Simulation summary

With HSE06 + transition-state theory with a kT/h prefactor, we obtain for an unsaturated bond on a Si atom bonded to three O atoms, close to the interface of SiO2 on Si0.75Ge0.25(110) strained to match Si (4.3 Å into the amorphous SiO2 from interface 2, total charge 0, reaction: Si• + NH3 → Si-NH2 + H) (remark: one path at one site in one model; the bonds that change differ from those named; an end point may not be fully relaxed; the products have a lower arrangement; not checked against measurements) a log10(k_rev/s⁻¹) with zero-point energy correction at 125 °C of 7.8 and a log10(k_rev/s⁻¹) with zero-point energy correction at 400 °C of 10.1. With LC-ωPBE + transition-state theory with a kT/h prefactor, we obtain for an Ga3≡N• dangling bond near the Si3N4/polar GaN interfaces (0.9 Å into the GaN from interface 2, the N face, (000-1), of GaN against Si3N4, total charge 0, reaction: N• + H2 → N-H + H) (remark: one path at one site in one model; the released atom ends up bonded, not free; not checked against measurements) a log10(k_rev/s⁻¹) with zero-point energy correction at 125 °C of -0.8 and a log10(k_rev/s⁻¹) with zero-point energy correction at 400 °C of 5.1. Calculations on an As dangling bond backed by one As atom, one Ga atom and one In atom near the Al2O3 interface with the As-terminated (001) face of In0.5Ga0.5As (1.4 Å into the In0.5Ga0.5As from interface 2, the lower As-terminated (001) face of In0.5Ga0.5As against Al2O3, total charge 0, reaction: among the atoms of As• + H2O, a step that breaks O-H and forms As-H) with r2SCAN+rVV10 + transition-state theory with a kT/h prefactor (remark: one path at one site in one model; a more direct path may be much lower; not checked against measurements) yield a log10(k_rev/s⁻¹) with zero-point energy correction at 125 °C of 9.9 and a log10(k_rev/s⁻¹) with zero-point energy correction at 400 °C of 11.4. With r2SCAN + transition-state theory with a kT/h prefactor, we obtain for a threefold-coordinated Ga atom with one dangling bond and three N neighbours, near the interface between Al2O3 and Al0.25Ga0.75N(0001) (0.9 Å into the Al0.25Ga0.75N from interface 1, the Ga face, (0001), of Al0.25Ga0.75N against Al2O3, total charge 0, reaction: Ga-H + H2O → Ga-OH + H2) (remark: one path at one site in one model; the products have a lower arrangement; not checked against measurements) a log10(k_rev/s⁻¹) with zero-point energy correction at 125 °C of 3.5 and a log10(k_rev/s⁻¹) with zero-point energy correction at 400 °C of 7.6. Calculations on an O₂Si-back-bonded Si dangling bond near the SiO2/Si(110) interface (1.4 Å into the amorphous SiO2 from interface 1, total charge +1, reaction: Si-H → bare Si + H in a nearby bond) with HSE06 + transition-state theory with a kT/h prefactor (remark: one path at one site in one model; this method missed its lab check) yield a log10(k_rev/s⁻¹) with zero-point energy correction at 125 °C of 7.1 and a log10(k_rev/s⁻¹) with zero-point energy correction at 400 °C of 9.7. Calculations on an undercoordinated In with one dangling bond, two bonds to P and one to O near the interface of Al2O3-capped, In-terminated InP(001) (0.4 Å into the InP from interface 2, the lower cation-terminated (001) face of InP against Al2O3, total charge 0, reaction: In-H → bare In + H in a nearby bond) with HSE06 + transition-state theory with a kT/h prefactor (remark: one path at one site in one model; the bonds that change differ from those named; the products have a lower arrangement; not checked against measurements) yield a log10(k_rev/s⁻¹) with zero-point energy correction at 125 °C of 3.0 and a log10(k_rev/s⁻¹) with zero-point energy correction at 400 °C of 7.3. Calculations on regular O atom near the a-Al2O3/a-InGa3Zn2O8 interface (0.4 Å into the amorphous Al2O3 from interface 2, total charge +1, reaction: O-H → H on another O, sought towards the channel's middle) with HSE06 + transition-state theory with a kT/h prefactor (remark: one path at one site in one model; not checked against measurements) yield a log10(k_rev/s⁻¹) with zero-point energy correction at 125 °C of 2.7 and a log10(k_rev/s⁻¹) with zero-point energy correction at 400 °C of 7.1. Calculations on a Si dangling bond back-bonded to three Si atoms near the Si2N2O/Si(001) interface (1.0 Å into the Si from interface 2, total charge -1, reaction: Si-H + H in a bond of the channel → bare Si + H2) with r2SCAN + transition-state theory with a kT/h prefactor (remark: one path at one site in one model; the bonds that change differ from those named; the products have a lower arrangement; the same calculation in HSE06 missed its lab check) yield a log10(k_rev/s⁻¹) with zero-point energy correction at 125 °C of 3.9 and a log10(k_rev/s⁻¹) with zero-point energy correction at 400 °C of 7.8. Calculations on regular O atom near the a-Al2O3/a-InGaZnO4 interface (3.9 Å into the amorphous InGaZnO4 from interface 2, total charge +1, reaction: O-H → H on another O, sought towards the channel's middle) with HISS + transition-state theory with a kT/h prefactor (remark: one path at one site in one model; may include a change elsewhere in the stack; the products have a lower arrangement; not checked against measurements) yield a log10(k_rev/s⁻¹) with zero-point energy correction at 125 °C of 3.7 and a log10(k_rev/s⁻¹) with zero-point energy correction at 400 °C of 7.7. With HSE06 + transition-state theory with a kT/h prefactor, we obtain for an N dangling bond (backed by three Ga) near the interface of Al2O3 on GaN(0001) (1.0 Å into the GaN from interface 2, the N face, (000-1), of GaN against Al2O3, total charge +1, reaction: among the atoms of N-H + H on an anion, a step that breaks N-H, O-H, Al-O, Al-O and Al-O and forms N-H, O-Al and O-H) (remark: one path at one site in one model; a more direct path may be much lower; more than one step, with one saddle converged; not checked against measurements) a log10(k_rev/s⁻¹) with zero-point energy correction at 125 °C of -4.2 and a log10(k_rev/s⁻¹) with zero-point energy correction at 400 °C of 3.0. With r2SCAN + transition-state theory with a kT/h prefactor, we obtain for oxygen vacancy (V_O) close to the interface between amorphous HfO2 and amorphous In2O3 (0.3 Å into the amorphous In2O3 from interface 2, total charge 0, reaction: the O vacancy + H2 → 2 H on its cations) (remark: one path at one site in one model; an end point may not be fully relaxed; not checked against measurements) a log10(k_rev/s⁻¹) with zero-point energy correction at 125 °C of 4.1 and a log10(k_rev/s⁻¹) with zero-point energy correction at 400 °C of 8.0. With HISS + transition-state theory with a kT/h prefactor, we obtain for an O vacancy near the interface of amorphous Al2O3 on cubic bixbyite In2O3(001) (2.4 Å into the bixbyite In2O3 from interface 1, total charge 0, reaction: the O vacancy + H2 → 2 H on its cations) (remark: one path at one site in one model; the products have a lower arrangement; not checked against measurements) a log10(k_rev/s⁻¹) with zero-point energy correction at 125 °C of -5.6 and a log10(k_rev/s⁻¹) with zero-point energy correction at 400 °C of 2.2. With HSE06 + transition-state theory with a kT/h prefactor, we obtain for oxygen vacancy near the Si4O5N2/Si(001) interface (0.3 Å into the amorphous Si4O5N2 from interface 1, total charge +1, reaction: Si-H-Si → Si-Si + H on a nearby anion) (remark: one path at one site in one model; an end point may not be fully relaxed; more than one step, with one saddle converged; the products have a lower arrangement; not checked against measurements) a log10(k_rev/s⁻¹) with zero-point energy correction at 125 °C of 8.6 and a log10(k_rev/s⁻¹) with zero-point energy correction at 400 °C of 10.6. With r2SCAN + transition-state theory with a kT/h prefactor, we obtain for O-vacancy defect near the interface of an amorphous SiO2 film on amorphous InGaZnO4 (model #2) (0.4 Å into the amorphous SiO2 from interface 1, total charge +1, reaction: H in the O vacancy → the vacancy + H on a nearby anion) (remark: one path at one site in one model; may include a change elsewhere in the stack; the products have a lower arrangement; not checked against measurements) a log10(k_rev/s⁻¹) with zero-point energy correction at 125 °C of 3.6 and a log10(k_rev/s⁻¹) with zero-point energy correction at 400 °C of 7.7. With r2SCAN+rVV10 + transition-state theory with a kT/h prefactor, we obtain for a Si dangling bond backed by two C and one N near the nitrided SiO2/4H-SiC(11-20) interface (0.6 Å into the 4H-SiC from interface 2, total charge 0, reaction: Si• + H2O → Si-OH + H) (remark: one path at one site in one model; the bonds that change differ from those named; an end point may not be fully relaxed; not checked against measurements) a log10(k_rev/s⁻¹) with zero-point energy correction at 125 °C of 2.2 and a log10(k_rev/s⁻¹) with zero-point energy correction at 400 °C of 6.8. With HSE06 + transition-state theory with a kT/h prefactor, we obtain for Si dangling bond with two Si and one O back bonds near the Si(001)/HfO2 interface (0.4 Å into the Si from interface 1, the upper (001) face of Si against HfO2, total charge 0, reaction: Si• + H2O → Si-OH + H) (remark: one path at one site in one model; the released atom ends up bonded, not free; an end point may not be fully relaxed; more than one step, with one saddle converged; not checked against measurements) a log10(k_rev/s⁻¹) with zero-point energy correction at 125 °C of 2.2 and a log10(k_rev/s⁻¹) with zero-point energy correction at 400 °C of 6.8.